reaction Si2* → 2 Si* on Si-terminated Mo3Si(110)
functional: rev-vdW-DF2
remark: not checked against measurements
reaction energy (each species adsorbed separately): 0.02 eV

the reaction CH2CO* → CH2* + CO* on Ru(0001)
functional: RPBE//rev-vdW-DF2
remark: not checked against measurements
reaction energy (each species adsorbed separately): -0.84 eV

breakdown of AlH(CH3)Cl already adsorbed on Al/Ir-terminated IrAl(110) into AlHCl* and CH3*
functional: rev-vdW-DF2
remark: this method puts whole depositions too far uphill; a bond is so stretched that an adsorbate may be little more than its pieces
reaction energy (each species adsorbed separately): 0.08 eV

CCCCC(ads) → CCC(ads) + C2(ads) on RhSi(011) with Si termination, MnP structure type, axes b < a < c
functional: rev-vdW-DF2
remark: not checked against measurements
reaction energy (each species adsorbed separately): 0.78 eV